Calculated properties

Formula & System & Method & Remark & Result \\
\hline
monoclinic HfO$_2$(-111) hydroxylated to 2.3 bridged and 2.3 terminal OH groups/nm² & Hf atom (in Br3Hf; bonded to 3 Br, and to 3 O of the surface) of reacted HfBr4 (split into Br3Hf (on Hf and O) and Br (on Hf)), at a coverage of 0.76/nm² & r²SCAN ΔSCF on r²SCAN+rVV10 geometries & not checked against measurements; other products may be lower; less sure for a transition metal in a compound & shift in Hf 4f7/2 core ionisation energy relative to hafnium attached to 4 Br in HfBr$_4$ gas -1.70 eV; initial-state contribution to the Hf 4f7/2 core-level shift relative to Hf bonded to 4 Br in gas-phase HfBr$_4$ -0.75 eV; final-state term of ΔBE(Hf 4f7/2) vs. gas-phase HfBr$_4$ (reference Hf bonded to 4 Br) -0.95 eV \\
amorphous SiO$_2$ surface at a coverage of 4.1 OH per nm² & Hf atom (in C3H8HfN; bonded to N, and to 4 O of the surface) of the adsorbed product of the step O-H* + (O)2Hf(NEtMe)2* → (O)3Hf(NEtMe)* + HNEtMe (earlier: Hf(NEtMe)4 binds at O-H and loses NEtMe as HNEtMe, then the grafted group loses NEtMe as HNEtMe to another O-H), at a coverage of 0.69/nm² & r²SCAN ΔSCF on r²SCAN+rVV10 geometries & not checked against measurements; one small patch, and a learned potential made the glass; the surface is metastable, as it has a lower form; the product may have lower forms; less sure for a transition metal in a compound & Hf 4f7/2 binding energy shift relative to Hf bonded to 4 N in gas-phase Hf(NEtMe)4 2.30 eV; initial-state part of the Hf 4f7/2 shift (relative to Hf bonded to 4 N in gaseous Hf(NEtMe)4) 2.44 eV; final-state (screening) part of the Hf 4f7/2 shift (relative to Hf bonded to 4 N in gaseous Hf(NEtMe)4) -0.14 eV \\